Calculations on an isolated slab with 6 metal-atom layers built from bulk ferroelectric Pca21 HfO₂ in the (001) orientation (c as the polar axis, 1×2 supercell of area 52 Å², positive and negative faces capped with 2 OH⁻ and 2 H⁺ respectively, 1 Hf replaced by Si in the cation layer nearest the positive face) with one-shot HSE06 on r2SCAN+rVV10 orbitals and geometries (remark: not checked against measurements) yield a Si dopant formation energy with α-cristobalite as the source and m-HfO₂ as the sink of 0.348 eV per Si.
With one-shot HSE06 on r2SCAN+rVV10 orbitals and geometries, we obtain for an isolated slab with 6 metal-atom layers built from bulk P21/c Hf₀.₅Zr₀.₅O₂ in the (1̄11) orientation (Hf and Zr in alternate planes, bare, doped with 1 Si for Hf per 44 Å² cell, dopants in the outermost cation layer) (remark: not checked against measurements) a Si dopant formation energy with α-cristobalite as the source and m-HfO₂ as the sink of 1.040 eV per Si.
Calculations on an isolated slab with 6 metal-atom layers built from bulk P21/c ZrO₂ in the (1̄11) orientation (bare, doped with 1 Si for Zr per 44 Å² cell, dopants in the second cation layer) with LDA on r2SCAN+rVV10 geometries (remark: not checked against measurements) yield a Si dopant formation energy with α-cristobalite as the source and m-ZrO₂ as the sink of 1.799 eV per Si and an E_vac offset change vs. undoped film (dopant-side face − far face) of -0.13 eV.